[PBEsol at r2SCAN's lattice] wurtzite gallium nitride in P6₃mc, substitutional Fe on the Ga site adjacent to a H interstitial, defect charge +1, point group C3v: bond length H-N (at the defect) = 1.033 Å